DFT results

Within DFT-r2SCAN, K7CN2 (space group P-3m1) is found to have a density of 1.07 g/cm3, an E_compound − E_competing phases of 41 meV per atom and an E_coh of 2.57 eV/atom.
Within DFT-r2SCAN, Zr5RuSb3 (space group P63/mcm) is found to have a density of 7.98 g/cm3, an E_compound − E_competing phases of 82 meV per atom, an E_coh of 5.43 eV/atom and a DOS at the Fermi level of 0.94 per eV per atom.
ZnIn (space group R-3m) was studied in r²SCAN+rVV10, where its density equals 7.45 g/cm3, its E_compound − E_competing phases equals 106 meV per atom, its E_coh equals 2.06 eV/atom and its DOS at the Fermi level equals 0.31 per eV per atom.
Na4NiPtO4 (space group Pmmm) was studied in DFT-r2SCAN, where its density equals 5.30 g/cm3, its E_compound − E_competing phases equals 28 meV per atom and its E_coh equals 3.89 eV/atom.
Within r²SCAN+rVV10, Sr3YO4 (space group C2/m) is found to have a density of 5.44 g/cm3, an E_compound − E_competing phases of 84 meV per atom, an E_coh of 5.75 eV/atom and a DOS at the Fermi level of 0.19 per eV per atom.
W2ReC3 (space group P-62c) was studied in DFT-PBEsol, where its density equals 16.13 g/cm3, its E_compound − E_competing phases equals 29 meV per atom and its DOS at the Fermi level equals 0.24 per eV per atom.
sodium aurate (space group Cmcm) was studied in DFT-r2SCAN, where its density equals 7.16 g/cm3, its E_compound − E_competing phases equals 52 meV per atom and its E_coh equals 3.37 eV/atom.
BaNiO2 (space group P6/mmm) was studied in r²SCAN+U, where its density equals 6.10 g/cm3 and its E_compound − E_competing phases equals 112 meV per atom.
KSrGeNbO6 (space group F-43m) was studied in DFT-r2SCAN, where its density equals 5.47 g/cm3, its E_compound − E_competing phases equals 40 meV per atom and its E_coh equals 5.61 eV/atom.
Within revTPSS, LaB3 (space group C2/c) is found to have a density of 5.58 g/cm3 and a DOS at the Fermi level of 0.25 per eV per atom.
Li2Y6N7 (space group R-3m) was studied in DFT-r2SCAN, where its density equals 5.24 g/cm3, its E_compound − E_competing phases equals 53 meV per atom, its E_coh equals 5.69 eV/atom and its DOS at the Fermi level equals 0.39 per eV per atom.
K3Bi3Ti4V2O18 (space group Pm) was studied in DFT-r2SCAN, where its density equals 5.59 g/cm3, its E_compound − E_competing phases equals 39 meV per atom and its E_coh equals 5.50 eV/atom.